compound & symmetry & system & functional & remark & energy of formation [eV] \\
\hline
Sc2Zn2O5 & P-3m1 & neutral Zn vacancy, 36-atom cell, from the pure elements & HSE06 & doubtful: it includes the strain energy of another functional's geometry & 6.30 \\
Pd13In3 & Amm2 & neutral Pd vacancy (site 4 of 7), 32-atom cell, Pd-rich & GAM & doubtful: it includes the strain energy of another functional's geometry & 1.42 \\
In4GaAl2N7 & Cm & neutral Ga antisite on the In site (site 3 of 4), pure-element reservoirs, 28-atom supercell & MS-PBEl & doubtful: it includes the strain energy of another functional's geometry & -1.31 \\
Pb4SnS3Se2 & Imm2 & neutral Sn-on-S antisite (site 3 of 3), 30-atom cell, from the pure elements & HSE06 & doubtful: it includes the strain energy of another functional's geometry & 3.13 \\
Sr2MgIr4Ge3 & P-4m2 & neutral C interstitial defect, pure-element reservoirs, 30-atom supercell & LDA & doubtful: it includes the strain energy of another functional's geometry & 1.36 \\
InAl4P5 & I-4m2 & neutral Al-on-In antisite, 50-atom cell, from the pure elements & PBEsol & - & -0.83 \\
KNaZn3O4 & Cm & neutral Na antisite on the Zn site (site 2 of 3), pure-element reservoirs, 27-atom supercell & LAK & doubtful: it includes the strain energy of another functional's geometry & 1.55 \\
Hf3Sn2Se5Te5 & P1 & neutral Te vacancy (site 3 of 5), 30-atom cell, from the pure elements & TM & doubtful: it includes the strain energy of another functional's geometry & 2.42 \\
In2Ga3As3Sb2 & I-4m2 & neutral Ga-site vacancy (next to 4 Sb), pure-element reservoirs, 30-atom supercell & OFR2 & doubtful: it includes the strain energy of another functional's geometry & 2.60 \\
K2NbSnO6 & Fm-3m & neutral Nb vacancy, 40-atom cell, from the pure elements & PET-MAD-S 1.6 (machine-learned potential) & - & 20.73 \\
WTiO4 & P21 & neutral Ti vacancy, 24-atom cell, from the pure elements & HSE06 & doubtful: it includes the strain energy of another functional's geometry & 4.40 \\
In5GaN5Sb & P3m1 & neutral N-site vacancy (site 2 of 5), pure-element reservoirs, 36-atom supercell & WC & doubtful: it includes the strain energy of another functional's geometry & 1.69 \\
Rb2Zn2OS2 & C2/m & neutral S vacancy, 28-atom cell, from the pure elements & LDA & doubtful: it includes the strain energy of another functional's geometry & 4.18 \\
Zr6CrN7 & R-3m & neutral Zr-site vacancy (site 2 of 3), pure-element reservoirs, 42-atom supercell & MACE-MPA-0 (machine-learned potential) & - & 2.98 \\
Ti2Al & I4/mmm & neutral H interstitial defect, supercell size: 27 atoms, chemical potential limit: Ti-rich & PET-OMat-S (machine-learned potential) & - & -0.59 \\
SrCrF5 & C2/c & neutral F-site vacancy (site 1 of 3), pure-element reservoirs, 28-atom supercell & r²SCAN & - & 5.51 \\
SrMg6Zn4 & P-6m2 & neutral Mg interstitial, 33-atom cell, from the pure elements & HSE06 & doubtful: it includes the strain energy of another functional's geometry & 1.98 \\
Pb2CdSnTe4 & P4mm & neutral Cd-site vacancy, pure-element reservoirs, 32-atom supercell & r²SCAN & - & 1.35 \\
K3NaP2O6F2 & P-3m1 & neutral Li interstitial defect, pure-element reservoirs, 28-atom supercell & r2SCAN+D3(BJ) & - & 2.12 \\
Hf3Zr2S9Se & P3m1 & neutral Zr-site vacancy (site 2 of 2), pure-element reservoirs, 45-atom supercell & SevenNet-l3i5 (machine-learned potential) & doubtful: it includes the strain energy of another functional's geometry & 6.58 \\
CaPdIn4 & P21/m & neutral In vacancy (next to 3 Ca, 6 In and 3 Pd), 24-atom cell, from the pure elements & PBEsol & - & 1.63 \\
MgCd3Hg3Te7 & Cm & neutral Te-site vacancy (site 5 of 7), pure-element reservoirs, 42-atom supercell & PBEsol & - & 2.29 \\
Y2Au3Al4Sn & P-4m2 & neutral Al antisite on the Y site, pure-element reservoirs, 40-atom supercell & PET-MAD-S 1.6 (machine-learned potential) & - & 3.76 \\
Rb2ThSnS4 & P2/m & neutral S-site vacancy (next to 1 Sn and 2 Th), pure-element reservoirs, 32-atom supercell & HSE06 & - & 4.28 \\
Ca2LaCu & P4mm & neutral Ca vacancy (13-fold site), 32-atom cell, from the pure elements & LDA & doubtful: it includes the strain energy of another functional's geometry & 1.30 \\
Li2In2SiS6 & Cc & neutral Li antisite on the Si site, pure-element reservoirs, 44-atom supercell & HSE06 & - & 2.90 \\
Pb6SSe3Te2 & P4mm & neutral S antisite on the Se site (site 3 of 3), pure-element reservoirs, 24-atom supercell & rev-vdW-DF2 & doubtful: it includes the strain energy of another functional's geometry & -0.13 \\
Pd2Sn4Sb & R-3m & neutral Sn antisite on the Sb site, pure-element reservoirs, 28-atom supercell & HSE06 & doubtful: it includes the strain energy of another functional's geometry & -0.10 \\
La5Al2Sn & I4/mcm & neutral Al-on-Sn antisite, 32-atom cell, from the pure elements & HSE06 & doubtful: it includes the strain energy of another functional's geometry & 1.50 \\
LaCoGa6 & P4/mmm & neutral Ga antisite on the La site, pure-element reservoirs, 32-atom supercell & HSE06 & doubtful: it includes the strain energy of another functional's geometry & 4.13 \\
HfTaNbC3 & P3m1 & neutral O interstitial, 48-atom cell, from the pure elements & r2SCAN+rVV10 & - & 0.50 \\
BaCuBiTe3 & P-1 & neutral Cu antisite on the Bi site, pure-element reservoirs, 36-atom supercell & r²SCAN & - & 1.33 \\